First-principles data

A surface N atom (bonded to 3 Si; 2.0 Å below the adsorbate-free surface's top heavy atom; N-Si 1.73 to 1.78 Å; one of 2 alike) beside reacted WF6 (split into F4W (on N) and 2 × F (on Si)) on bare β-Si₃N₄ (10-10) surface (surface coverage 0.76 nm⁻²) was studied in PBEsol ΔSCF on r2SCAN+rVV10 geometries (remark: its lab check passed, but had no case like this; other products may be lower), where its N 1s binding energy (referenced to the vacuum level of the adsorbate-free surface, calibrated to one measured line) equals 403.61 eV and its N 1s binding energy shift relative to the substrate peak equals -0.05 eV.
An N atom (in C2H6N; bonded to 2 C, and to Hf of the surface) of the adsorbed product of the step Ta(NMe2)5 → Ta(NMe2)4* + NMe2* on clean m-HfO₂(-111) (surface coverage 0.76 nm⁻²) was studied in r2SCAN ΔSCF on r2SCAN+rVV10 geometries (remark: its lab check passed, but had no case like this; the product may have lower forms), where its N 1s binding energy (referenced to the vacuum level of the adsorbate-free surface, calibrated to one measured line) equals 402.17 eV.